Zr3Pd4Ge2Si2 in Immm / r2SCAN meta-GGA / formation energy from the elements -0.89 eV/atom
RhPtCuSn in F-43m / r2SCAN meta-GGA / formation energy from the elements -0.33 eV/atom
Ni2CoSe6 in C2/m / r²SCAN+rVV10 (remark: elastically unstable) / density 6.26 g/cm3
La2NiIr3 in R-3m / r2SCAN meta-GGA / average net Bader charge per La atom 1.41 e / average net Bader charge per Ni atom -0.11 e / average net Bader charge per Ir atom -0.91 e
SrPbO2 in P21/m / r²SCAN+rVV10 / hole density-of-states effective mass 4.2 m_0 / valence-band effective DOS at 300 K 2.2e+20 cm⁻³ / E(VB) − E(VB−1) 0.11 eV
La2AgAu3Sn4 in P-4m2 / r2SCAN meta-GGA / La 5d PDOS at E_F (states/eV/La atom) 0.65 / La 4f PDOS at E_F (states/eV/La atom) 0.13 / Ag 4d PDOS at E_F (states/eV/Ag atom) 0.069 / Au 5d PDOS at E_F (states/eV/Au atom) 0.11 / Sn 5s PDOS at E_F (states/eV/Sn atom) 0.053 / Sn 5p PDOS at E_F (states/eV/Sn atom) 0.39
Ta2AlB in P63/mmc / r2SCAN meta-GGA / modulus of rigidity 127 GPa / E 309 GPa / Poisson coefficient 0.22 / density 11 g/cm3 / modulus of hydrostatic compression 181 GPa / elastic anisotropy (universal index) 0.18
Tl3Tb2HoSe6 in C2/m / r²SCAN+rVV10 (remark: 4f levels left out) / energy above the convex hull 0.0 meV/atom / density 7.63 g/cm3 / E_form (SOC) -1.573 eV/atom
AgF2 in Cmce / r²SCAN+rVV10 / net spin moment 0.00 μB/atom
Y(TeO3)Cl in Pnma / r2SCAN meta-GGA / Te–O nearest-neighbor distance 1.85 Å / Y–O nearest-neighbor distance 2.18 Å / Y–Cl nearest-neighbor distance 2.78 Å
Rb4KReO6 in C2/m / r2SCAN meta-GGA / calculated E_g^dir 2.78 eV / calculated electronic band gap E_g with SOC included 2.68 eV
Ni2Ga3 in P-3m1 / r2SCAN meta-GGA / Ni–Ga nearest-neighbor distance 2.42 Å